compound; space group; system; functional; remark; result; measured
AuAg3; I4/mmm; Cu substituting for Au, 1 in 8; r²SCAN+SOC; -; average DOS within approximately ±0.4 eV of the Fermi level 0.262 states/eV per atom; -
TaSn3S7Se; P3m1; Sb substituting for Ta, 1 in 4; HISS; -; average DOS within approximately ±0.4 eV of the Fermi level 0.099 states/eV per atom; -
Co₇NiSiGe₃; Pm; Al_Ge (site 3 of 3), 1-in-6 replacement; DFT (PBEsol); -; "average DOS within approximately ±0.4 eV of the Fermi level 1.031 states/eV per atom; spin polarization ratio near the Fermi energy -14.44 %; net spin magnetization integrated over the cell 5.173 Bohr magnetons; maximum atom-resolved spin moment 0.530 Bohr magnetons"; -
TiNi₃Si₈; R-3m; -; DFT-LDA; -; average DOS within approximately ±0.4 eV of the Fermi level 0.402 states/eV per atom; -
Ca3Cu8Ga3; P-1; -; r2SCAN meta-GGA; -; average DOS within approximately ±0.4 eV of the Fermi level 0.391 states/eV per atom; -
La₄Pd₃Ag; Pmm2; -; N12; -; average DOS within approximately ±0.4 eV of the Fermi level 1.014 states/eV per atom; -
VIrO₅; C2/c; -; vdW-DF; -; average DOS within approximately ±0.4 eV of the Fermi level 0.455 states/eV per atom; -
Ni₃Si₄; P-1; neutral v_Ni (10-fold site), simulation box of 35 atoms; DFT (PBEsol); -; average DOS within approximately ±0.4 eV of the Fermi level 0.335 states/eV per atom; -
Cu3Au-type VPt₃; -; -; DFT (PBEsol); -; "average DOS within approximately ±0.4 eV of the Fermi level 1.012 states/eV per atom; spin polarization ratio near the Fermi energy 67.04 %; maximum atom-resolved spin moment 1.403 Bohr magnetons"; VPt3 (phase not stated): ordered moment 1 μB (for V, 1.7 K, atomically ordered)
ZrMnPt₂; P4/mmm; neutral Cᵢ, simulation box of 32 atoms; SOGGA; -; "average DOS within approximately ±0.4 eV of the Fermi level 0.618 states/eV per atom; spin polarization ratio near the Fermi energy -59.21 %; net spin magnetization integrated over the cell 21.61 Bohr magnetons; maximum atom-resolved spin moment 3.024 Bohr magnetons"; -
Sc₂IrO₆; P4₂/mnm; -; MS-PBEl; -; average DOS within approximately ±0.4 eV of the Fermi level 0.600 states/eV per atom; -
Sr5Al5Sn; P-6m2; neutral Al vacancy (6-fold site), 44-atom cell; DFT (PBEsol); -; average DOS within approximately ±0.4 eV of the Fermi level 0.408 states/eV per atom; -
SrNbIr; P4/nmm; Zr substituting for Nb, 1 in 8; HSE06 hybrid DFT; -; average DOS within approximately ±0.4 eV of the Fermi level 0.629 states/eV per atom; -
La6In2N; Fm-3m; As substituting for N, 1 in 4; r2SCAN meta-GGA; -; average DOS within approximately ±0.4 eV of the Fermi level 0.957 states/eV per atom; -
SrCoGe₂; R-3m; neutral v_Co, simulation box of 32 atoms; DFT (PBEsol); -; "average DOS within approximately ±0.4 eV of the Fermi level 0.706 states/eV per atom; spin polarization ratio near the Fermi energy -9.45 %; maximum atom-resolved spin moment 0.309 Bohr magnetons"; -
A15 Mo₃Ge; Pm-3n; Rh_Mo, 1-in-24 replacement; HISS; -; average DOS within approximately ±0.4 eV of the Fermi level 0.407 states/eV per atom; -
Y₈Ge₃PS₄; R-3m; neutral Geᵢ, simulation box of 32 atoms; HISS; -; average DOS within approximately ±0.4 eV of the Fermi level 0.181 states/eV per atom; -
Ru₂CuZn₉; P4/mmm; neutral Ru_Zn (site 4 of 4), simulation box of 48 atoms; DFT (PBEsol); -; average DOS within approximately ±0.4 eV of the Fermi level 0.465 states/eV per atom; -
hexagonal BaFeO₃; -; Se_Fe (site 1 of 2), 1-in-6 replacement; r2SCAN meta-GGA; -; "average DOS within approximately ±0.4 eV of the Fermi level 0.128 states/eV per atom; spin polarization ratio near the Fermi energy 1.79 %; net spin magnetization integrated over the cell 20 Bohr magnetons; maximum atom-resolved spin moment 3.831 Bohr magnetons"; -
SrNiSn₂Ge; I4mm; neutral v_Ge, simulation box of 25 atoms; HSE06 hybrid DFT; -; average DOS within approximately ±0.4 eV of the Fermi level 0.303 states/eV per atom; -
Sc₂Se; P-3m1; -; r2SCAN meta-GGA; -; average DOS within approximately ±0.4 eV of the Fermi level 1.076 states/eV per atom; -
Pt2Cu2Al; R-3m; Pd substituting for Pt, 1 in 14; r2SCAN meta-GGA; -; average DOS within approximately ±0.4 eV of the Fermi level 0.539 states/eV per atom; -
Ru₂GaP; P4/mmm; neutral v_Ga, simulation box of 32 atoms; r²SCAN+SOC; doubtful: the average over energy may be far from the value at the Fermi level itself, and can even change the other way; average DOS within approximately ±0.4 eV of the Fermi level 0.327 states/eV per atom; -
YRh2Zn3; P6/mmm; Li substituting for Zn, 1 in 18; HSE06 hybrid DFT; -; average DOS within approximately ±0.4 eV of the Fermi level 0.397 states/eV per atom; -
Zr₄IrPt₇Ag₄; C2; two solute atoms far from each other; DFT (PBEsol); -; average DOS within approximately ±0.4 eV of the Fermi level 0.376 states/eV per atom; -
Hf₄CuZn₃; P4/mmm; neutral Hf_Zn (site 2 of 2), simulation box of 32 atoms; r²SCAN+SOC; -; average DOS within approximately ±0.4 eV of the Fermi level 0.785 states/eV per atom; -
Nb₂Ru₃; I4/mmm; -; r²SCAN-L; -; average DOS within approximately ±0.4 eV of the Fermi level 0.732 states/eV per atom; -
In2SbSe; P4/mmm; Sn substituting for In (next to 2 Sb and 4 Se), 1 in 16; HSE06 hybrid DFT; -; average DOS within approximately ±0.4 eV of the Fermi level 0.273 states/eV per atom; -
Mg3Hf2TaN6; C2/m; neutral Hf-on-Mg antisite (site 1 of 2), 36-atom cell; HSE06 hybrid DFT; -; average DOS within approximately ±0.4 eV of the Fermi level 0.108 states/eV per atom; -
LaCu₁₀In; Pmmm; neutral v_Cu (site 2 of 5), simulation box of 24 atoms; r2SCAN meta-GGA; -; average DOS within approximately ±0.4 eV of the Fermi level 0.395 states/eV per atom; -
In6N3PAs2; P31m; -; HSE06 hybrid DFT; -; average DOS within approximately ±0.4 eV of the Fermi level 0.099 states/eV per atom; -
CV₂; P-3m1; Se_C, 1-in-9 replacement; DFT (PBEsol); -; average DOS within approximately ±0.4 eV of the Fermi level 0.683 states/eV per atom; -